First-principles data

With DFT-r2SCAN, we obtain for ReC2 in P6_3/mmc (constrained to the ReB2 lattice) a mean distance to the nearest neighbour of 1.985 Å and a mean distance from the C site to its 3 nearest neighbours of 1.868 Å.